ferroelectric orthorhombic hafnium oxide, (H_i–Ta_Hf) defect complex, charge -3, spin 1/2, about C1 symmetry, nucleus: Hf with 7 O at 2.06 to 2.19 Å, 3.48 Å from the atom with the most spin by DFT-HSE06 (remark: the electron may be partly the host's own) → ∫(ρ↑ − ρ↓) dV over the atom's Voronoi cell 0.006 electrons, d-orbital spin population in the atom's PAW sphere 0.006 electrons
cubic silicon [Fd-3m], Se substituting for Si at the Lomer dislocation, Burgers vector 1/2⟨110⟩, line along ⟨110⟩, glide plane (001), core structure: 5/7 ring, one defect per 15.4 Å of line by DFT-r2SCAN (remark: this method missed its lab check; may be much too strong, as the cell's other dislocations add to the shear; the crystal between the cell's cores is strongly sheared) → Eb to the dislocation (q = +1, Eb > 0 attractive) 0.87 eV, Eb to the dislocation (q = +2, Eb > 0 attractive) 0.61 eV, Eb to the dislocation (q = 0, Eb > 0 attractive) 1.11 eV